DFT results

Compound  Space group  Case  Theory  Remark  Result
In2B3N4As  Imm2  -  rev-vdW-DF2  doubtful: the k-mesh, or the interpolation on it, may be too coarse  N(E) within ~0.2 eV of EF 0.212 states/eV per atom
Rh5Fe  No. 123  under an applied pressure of 15 GPa  r2SCAN  not the ground state  computed VBM–CBM gap 0.00 eV
C2ZnN2  No. 122  fixed C2HgN2 cell  HSE06+D3  -  computed VBM–CBM gap 7.19 eV
Sr2Mn3Sb2O2  No. 139  FM state  PBEsol  -  magnetization M 0.90 μB/atom